At the DFT (r2SCAN) level, AlZnMg (space group #189) shows a real part of the dielectric function at 633 nm of -25 and an Im(ε) at 633 nm of 28.
According to DFT (r2SCAN), Al₂Ga₅Mg₄ (space group #10) has a real part of the dielectric function at 633 nm of -36 and an Im(ε) at 633 nm of 19.
According to DFT (r2SCAN), Pt8Cu3B2 (space group C2/m) has a real part of the dielectric function at 633 nm of -4.4 and an Im(ε) at 633 nm of 21.
At the DFT (r2SCAN) level, Co₂Fe₅ (space group #139) shows a real part of the dielectric function at 633 nm of -1.4 and an Im(ε) at 633 nm of 19.
According to DFT (r2SCAN), ZnAuAg (space group #187) has a real part of the dielectric function at 633 nm of -21 and an Im(ε) at 633 nm of 15.
According to DFT (r2SCAN), RuIrGaAl (space group F-43m) has a real part of the dielectric function at 633 nm of 4.8 and an Im(ε) at 633 nm of 6.8.
According to DFT (r2SCAN), CuPdIrZr (space group #47) has a real part of the dielectric function at 633 nm of 22 and an Im(ε) at 633 nm of 44.
At the DFT (r2SCAN) level, Mg8Zn2In (space group C2/m) shows a real part of the dielectric function at 633 nm of -30 and an Im(ε) at 633 nm of 20.
According to DFT (r2SCAN), Sn₄CuY₂ (space group #38) has a real part of the dielectric function at 633 nm of 0.56 and an Im(ε) at 633 nm of 24.
According to DFT (r2SCAN), Pt₈LaCaB₂ (space group #191) has a real part of the dielectric function at 633 nm of -3.3 and an Im(ε) at 633 nm of 21.
According to r2SCAN+rVV10, Cs2AgI (space group Cmcm) has a real part of the dielectric function at 633 nm of 2.1 and an Im(ε) at 633 nm of 2.9.
According to DFT (r2SCAN), Ca2LaIn9 (space group P4/mmm) has a real part of the dielectric function at 633 nm of -24 and an Im(ε) at 633 nm of 18.
According to DFT (r2SCAN), Cu₂SrP₄ (space group #139) has a real part of the dielectric function at 633 nm of 5.7 and an Im(ε) at 633 nm of 6.9.
According to DFT (r2SCAN), Zn₆AuAg (space group #148) has a real part of the dielectric function at 633 nm of -11 and an Im(ε) at 633 nm of 28.
According to DFT (r2SCAN), TlPdSm (space group #189) has a real part of the dielectric function at 633 nm of 2.6 and an Im(ε) at 633 nm of 22.
According to DFT (r2SCAN), Pt5ZnAs (space group P4/mmm) has a real part of the dielectric function at 633 nm of -9.6 and an Im(ε) at 633 nm of 40.
According to DFT (r2SCAN), Al₄Pt₄Sr₃ (space group #217) has a real part of the dielectric function at 633 nm of -0.02 and an Im(ε) at 633 nm of 23.
According to DFT (r2SCAN), LaPdPtSb2 (space group P4/nmm) has a real part of the dielectric function at 633 nm of 5.2 and an Im(ε) at 633 nm of 18.
According to DFT (r2SCAN), SnIrFeTi (space group #216) has a real part of the dielectric function at 633 nm of 7.8 and an Im(ε) at 633 nm of 20.
According to DFT (r2SCAN), SnCuY (space group #194) has a real part of the dielectric function at 633 nm of -5.1 and an Im(ε) at 633 nm of 15.
According to DFT (r2SCAN), SnIn₃Ba₂ (space group #8) has a real part of the dielectric function at 633 nm of 7.0 and an Im(ε) at 633 nm of 22.
According to DFT (r2SCAN), Ag₃PdTi₈ (space group #123) has a real part of the dielectric function at 633 nm of -1.3 and an Im(ε) at 633 nm of 30.
At the DFT (r2SCAN) level, Sc2SiSe (space group P4/mmm) shows a real part of the dielectric function at 633 nm of 5.4 and an Im(ε) at 633 nm of 12.
According to DFT (r2SCAN), ZnCoFe₂ (space group #123) has a real part of the dielectric function at 633 nm of -11 and an Im(ε) at 633 nm of 22.
At the r2SCAN+rVV10 level, La₃CSb (space group #194) shows a real part of the dielectric function at 633 nm of 7.1 and an Im(ε) at 633 nm of 10.
According to DFT (r2SCAN), ordered Hf₀.₈Ti₀.₂Rh (space group #123) has a real part of the dielectric function at 633 nm of -2.3 and an Im(ε) at 633 nm of 8.1.
According to DFT (r2SCAN), In₃SrBa₂ (space group #65) has a real part of the dielectric function at 633 nm of -6.5 and an Im(ε) at 633 nm of 17.
According to DFT (r2SCAN), Cu₂RhMg₃ (space group #164) has a real part of the dielectric function at 633 nm of -5.9 and an Im(ε) at 633 nm of 13.
At the r2SCAN+rVV10 level, Y₂SrSe₃ (space group #164) shows a real part of the dielectric function at 633 nm of -3.6 and an Im(ε) at 633 nm of 2.8.
According to DFT (r2SCAN), In₂CoLa₆ (space group #12) has a real part of the dielectric function at 633 nm of -2.6 and an Im(ε) at 633 nm of 19.
At the DFT (r2SCAN) level, Au₃PdLa₄ (space group #25) shows a real part of the dielectric function at 633 nm of -6.7 and an Im(ε) at 633 nm of 12.
At the DFT (r2SCAN) level, YRh2Pt3 (space group Cmmm) shows a real part of the dielectric function at 633 nm of -13 and an Im(ε) at 633 nm of 22.